Computed values

| crystal | symmetry | case | functional | remark | substitution energy E_sub [eV] |
|---|---|---|---|---|---|
| ordered Zr0.5Ti0.5Se2 | P2/m, No. 10 | scandium replacing zirconium (Sc_Zr), on 1 of 4 sublattice sites | rVV10 | - | -0.2 |
| Co4Mn3Si | I4/mmm, No. 139 | nickel replacing manganese (Ni_Mn) (site 1 of 2), on 1 of 12 sublattice sites | r2SCAN | - | 0.6 |
| Co3RuSi8 | Fmmm, No. 69 | nickel replacing cobalt (Ni_Co) (site 2 of 2), on 1 of 6 sublattice sites | r2SCAN | - | -0.3 |
| GaCuAuSc | F-43m, No. 216 | silver replacing copper (Ag_Cu), on 1 of 8 sublattice sites | r2SCAN+SOC | - | 0.1 |
| Zn3STe2 | C222, No. 21 | cadmium replacing zinc (Cd_Zn) (next to 4 Te), on 1 of 12 sublattice sites | HSE06 | doubtful: it includes the strain energy of another functional's geometry | 0.2 |
| Ga2Pt7Ba3 | C2/m, No. 12 | aluminum replacing platinum (Al_Pt) (6-fold site), on 1 of 21 sublattice sites | PBEsol | doubtful | -0.2 |
| Sr2NiSi3 | Pmm2 | Co substituting for Ni, 1 in 4 | r2SCAN | - | 0.9 |
| Zn3WZr4 | P4/mmm, No. 123 | aluminum replacing zinc (Al_Zn) (next to 1 W, 5 Zn and 8 Zr), on 1 of 12 sublattice sites | r2SCAN | - | -0.4 |
| In3Pt2 | P-3m1, No. 164 | gold replacing indium (Au_In) (11-fold site), on 1 of 18 sublattice sites | HSE06 | doubtful | 0.8 |
| La2MgGeO6 | R-3, No. 148 | carbon replacing germanium (C_Ge), on 1 of 4 sublattice sites | PBEsol | doubtful: two programs disagree under PBEsol | 4.3 |
| cubic Laves phase Cr2Ta | - | tin replacing tantalum (Sn_Ta), on 1 of 8 sublattice sites | MS-PBEl | - | 0.4 |
| SrAuAg | Pnma | Ca substituting for Sr, 1 in 8 | HSE06 | doubtful: it includes the strain energy of another functional's geometry | 0.1 |
| InNa3Sb2 | P21/c, No. 14 | germanium replacing antimony (Ge_Sb) (site 3 of 4), on 1 of 16 sublattice sites | SevenNet-l3i5 (machine-learned potential) | - | 0.8 |
| chalcopyrite AgGaTe2 | - | beryllium atom occupying a silver lattice site, 1/8 substitution | PBEsol | doubtful | 0.5 |
| ZnLi2GeSe4 | Pc, No. 7 | bromine replacing selenium (Br_Se) (site 3 of 4), on 1 of 16 sublattice sites | PET-OMat-S (machine-learned potential) | - | 0.1 |
| Ag3SbTe4 | Pmn21, No. 31 | tin replacing antimony (Sn_Sb), on 1 of 4 sublattice sites | optB88-vdW | doubtful: it includes the strain energy of another functional's geometry | -0.7 |
| Hf5TiC3N3 | P3m1 | O substituting for N (site 2 of 3), 1 in 9 | BEEF-vdW | doubtful: it includes the strain energy of another functional's geometry | -1.5 |
| tetragonal InTe | I4/mcm, No. 140 | hafnium replacing indium (Hf_In) (10-fold site), on 1 of 16 sublattice sites | PET-OMAD-S (machine-learned potential) | doubtful: the cell's symmetry or starting geometry may have kept it from a lower structure | 0.3 |
| WCoPt2 | I4/mmm | Hf substituting for W, 1 in 9 | r2SCAN+rVV10 | - | -3.1 |
| Al2Co3Hf | P-3m1, No. 164 | zinc replacing cobalt (Zn_Co) (next to 4 Al and 4 Hf), on 1 of 18 sublattice sites | HSE06 | doubtful: it includes the strain energy of another functional's geometry | 0.3 |
| monoclinic WO3 | P21/c, No. 14 | yttrium replacing tungsten (Y_W) (site 2 of 2), on 1 of 8 sublattice sites | PBEsol | - | 3.7 |
| Ti2Si2MoC5 | P3m1 | Pt substituting for Ti (site 1 of 2), 1 in 8 | WC | doubtful: it includes the strain energy of another functional's geometry | 2.1 |
| In4NP2As | P1, No. 1 | ruthenium replacing indium (Ru_In) (site 3 of 4), on 1 of 16 sublattice sites | r2SCAN+rVV10 | - | 2.3 |
| Sc2SbTe | P4/mmm, No. 123 | phosphorus replacing tellurium (P_Te), on 1 of 8 sublattice sites | HSE06 | doubtful: it includes the strain energy of another functional's geometry | -1.1 |